Computed values

Formula & Case & Theory & Remark & Result \\
\hline
reaction Rh(hfac)(CO)2* → Rh(CO)2* + hfac* on Rh(111) precovered with 7.6 O per nm² & 1.57 nm² cell, hfac: hexafluoroacetylacetonate & harmonic transition-state theory on rev-vdW-DF2 & this method missed its lab check on clean surfaces' barriers; the layer rearranges into a higher form than its reference, and a lower one may exist; the layer has a lower arrangement that the search missed; the barrier may be too high, as the path starts above the reactants' lowest state; the search may have missed a lower arrangement of the layer; may be too fast, as any rise to the separated fragments isn't counted & log₁₀ of the forward rate constant k_f (s⁻¹) at 200 °C -13.8; log₁₀ of the forward rate constant k_f (s⁻¹) at 300 °C -9.1; log₁₀ of the forward rate constant k_f (s⁻¹) at 400 °C -5.8 \\
reaction Ir(cod)(Cp)* → Ir(Cp)* + cod* on Ir(111) precovered with 5.6 CO per nm² & 1.61 nm² cell, cod: 1,5-cyclooctadiene & harmonic transition-state theory on r2SCAN+rVV10//rev-vdW-DF2 & the same calculation in rev-vdW-DF2 missed its lab check on clean surfaces' barriers; the barrier may be too high, as the path starts above the reactants' lowest state; DFT didn't follow the whole path; may be too fast, as any rise to the separated fragments isn't counted & log₁₀ of the forward rate constant k_f (s⁻¹) at 200 °C -6.1; log₁₀ of the forward rate constant k_f (s⁻¹) at 300 °C -2.8; log₁₀ of the forward rate constant k_f (s⁻¹) at 400 °C -0.4; log10 of the unblocked reaction probability per gas-surface encounter at 300 °C (no blocking by the layer) -8.4 \\
reaction Ru(cymene)(tmm)* + O* → Ru(CH2C(CH)CH2)(cymene)* + OH* on Ru(0001) precovered with 7.5 O per nm² & 1.59 nm² cell, cymene: p-cymene, tmm: trimethylenemethane & harmonic transition-state theory on rev-vdW-DF2 & this method missed its lab check on clean surfaces' barriers; may be too fast, as any rise to the separated fragments isn't counted & log10 k_fwd (s⁻¹ per site, unit coverages) at 200 °C 4.7; log10 k_fwd (s⁻¹ per site, unit coverages) at 300 °C 6.1; log10 k_fwd (s⁻¹ per site, unit coverages) at 400 °C 7.1 \\